1. Fe0.6B0.29Mo0.11 amorphous alloy: r2SCAN meta-GGA (remark: a learned potential made the glass) density 7.549 g/cm3, ⟨CN⟩ 11.895, average nearest-neighbor bond length 2.451 Å, energy of formation 0.017 eV per atom
2. amorphous Ta55La18Nb16Hf11 oxide: r2SCAN+rVV10 (remark: a learned potential made the glass) harmonic phonon specific heat at 500 K 0.370 J g⁻¹ K⁻¹, harmonic phonon specific heat at 600 K 0.383 J g⁻¹ K⁻¹
3. amorphous Ta82Zr10Si8 oxide: r2SCAN+rVV10 (remark: a learned potential made the glass; this method failed its lab check; its conductivities tend to be low) thermal conductivity at 300 K from Allen-Feldman theory 0.645 W/mK, thermal diffusivity a (T = 300 K) 0.300 mm²/s
4. a-Hf0.48Y0.35Al0.11Ti0.06O1.77: r2SCAN+rVV10 (remark: a learned potential made the glass) harmonic phonon specific heat at 500 K 0.409 J g⁻¹ K⁻¹, harmonic phonon specific heat at 600 K 0.422 J g⁻¹ K⁻¹
5. a-Si-B-C (30 at.% B and 8 at.% C, balance Si, 2.505 g/cc): r2SCAN+rVV10 (remark: a learned potential made the glass) harmonic phonon specific heat at 100 K 0.281 J g⁻¹ K⁻¹, harmonic phonon specific heat at 150 K 0.468 J g⁻¹ K⁻¹, harmonic phonon specific heat at 200 K 0.619 J g⁻¹ K⁻¹, harmonic phonon specific heat at 250 K 0.733 J g⁻¹ K⁻¹, harmonic phonon specific heat at 300 K 0.819 J g⁻¹ K⁻¹, harmonic phonon specific heat at 400 K 0.933 J g⁻¹ K⁻¹
6. amorphous In2O3, interstitial N, mean over sites: HSE06 hybrid DFT (remark: this method missed its lab check; a learned potential made the glass; often inside a band) vertical trap level above the valence band edge for q = -2 → -3 3.31 eV, E_CBM − ε_vert(-2→-3) -1.24 eV
7. amorphous Hf70Al30 oxynitride with 50% N: r2SCAN+rVV10 (remark: a learned potential made the glass; this method failed its lab check; its conductivities tend to be low) harmonic (Allen-Feldman) thermal conductivity at 100 K 0.351 W/mK, harmonic (Allen-Feldman) thermal conductivity at 150 K 0.495 W/mK, harmonic (Allen-Feldman) thermal conductivity at 200 K 0.613 W/mK, harmonic (Allen-Feldman) thermal conductivity at 250 K 0.704 W/mK, harmonic (Allen-Feldman) thermal conductivity at 400 K 0.860 W/mK, harmonic (Allen-Feldman) thermal conductivity at 500 K 0.911 W/mK
8. amorphous silicon-nitrogen-hydrogen (70 at.% Si, 22 at.% N and 8 at.% H, 2.144 g/cc): r2SCAN+rVV10 (remark: a learned potential made the glass) Cahill-Watson-Pohl minimum thermal conductivity at T = 300 K 1.1 W/mK, Cahill–Pohl κ_min in the high-temperature limit 1.3 W/mK, longitudinal acoustic velocity 7.22 km s⁻¹, transverse sound velocity v_t 4.40 km s⁻¹